Formula & Space group & Functional & Result \\
\hline
RbMgSb & P4/nmm, tetragonal & r2SCAN & directionally averaged hole effective mass (harmonic mean) 0.533 m0 \\
Cd$_{2}$PtO$_{4}$ & Pbam, orthorhombic & TASK & directionally averaged hole effective mass (harmonic mean) 1.218 m0 \\
ordered Mg$_{0.25}$Cd$_{0.25}$Zn$_{0.5}$O & P$\bar{4}$2m, tetragonal & HLE17 & directionally averaged hole effective mass (harmonic mean) 0.967 m0 \\
Y$_{2}$InSbO$_{7}$ & Ama2, orthorhombic & r2SCAN & directionally averaged hole effective mass (harmonic mean) 2.241 m0 \\
Ga2Al2TeSe5 & Cm & r2SCAN+D3(BJ) & directionally averaged hole effective mass (harmonic mean) 0.362 m0; largest normal-mode wavenumber at the simulation cell's Brillouin-zone center 333.4 cm^-1; ΔE$_{mix}$ vs. Cmc21 GaAlSe$_{3}$ and Cmc21 GaAlTe$_{3}$ 22.89 meV atom⁻¹ \\
TaV$_{3}$O$_{10}$ & P1, triclinic & BEEF-vdW & directionally averaged hole effective mass (harmonic mean) 4.566 m0; ΔE$_{mix}$ vs. C2/c Ta$_{2}$O$_{5}$ and C2/c V$_{2}$O$_{5}$ 3.533 meV atom⁻¹ \\
Pb$_{6}$SiO$_{8}$ & F$\bar{4}$3m, cubic & optB86b-vdW+U & directionally averaged hole effective mass (harmonic mean) 2.154 m0 \\
InGaAlSb3 & C2221 & r2SCAN & directionally averaged hole effective mass (harmonic mean) 0.106 m0 \\